{"formula": "Bi2Te2S", "sg": "R3m, No. 160", "xc": "DFT-LDA", "hole mass (harmonic mean over directions) [m_e]": 0.083}
{"formula": "Mg2CdZn3O6", "sg": "Pm, No. 6", "xc": "DFT (PBE)", "remark": "doubtful", "hole mass (harmonic mean over directions) [m_e]": 0.943}
{"formula": "SnSSe", "sg": "C2/m", "case": "sheet, 1 layer", "xc": "GLLB-SC", "hole mass (harmonic mean over directions) [m_e]": 0.531}
{"formula": "CsHgSbS3", "sg": "Cmc21, No. 36", "xc": "DFT-LDA", "hole mass (harmonic mean over directions) [m_e]": 0.695}
{"formula": "SnGeSi2O8", "sg": "C2, No. 5", "xc": "DFT (PBEsol)", "hole mass (harmonic mean over directions) [m_e]": 3.443, "energy of mixing from SnSiO4 and GeSiO4 in the C2221 structure [meV/atom]": 0.722}
{"formula": "B2O3", "sg": "R-3c, No. 167", "case": "two-dimensional crystal, N = 2 layers", "xc": "rev-vdW-DF2", "hole mass (harmonic mean over directions) [m_e]": 1.268}
{"formula": "KCrSbAsS7", "sg": "P1, No. 1", "xc": "DFT (PBEsol)", "hole mass (harmonic mean over directions) [m_e]": 1.627, "largest spin moment on one atom [μB]": 2.620}
{"formula": "YScAlN3", "sg": "P3m1, No. 156", "xc": "DFT (PBEsol)", "remark": "doubtful: the gap is so narrow that the bands may be inverted", "hole mass (harmonic mean over directions) [m_e]": 0.420}
{"formula": "Lu2Si4TaNbO16", "sg": "P-4m2, No. 115", "xc": "DFT-LDA", "hole mass (harmonic mean over directions) [m_e]": 2.408}
{"formula": "CsKSe", "sg": "F-43m", "xc": "DFT (PBEsol)", "remark": "doubtful", "hole mass (harmonic mean over directions) [m_e]": 2.077}
{"formula": "Mg2SiGeAs4", "sg": "I-4, No. 82", "xc": "DFT-LDA", "hole mass (harmonic mean over directions) [m_e]": 0.200, "energy of mixing from MgGeAs2 and MgSiAs2 in the I-42d structure [meV/atom]": -0.406}
{"formula": "BaSrZr2O6", "sg": "I-42m, No. 121", "xc": "DFT (PBE)", "remark": "doubtful", "hole mass (harmonic mean over directions) [m_e]": 2.345}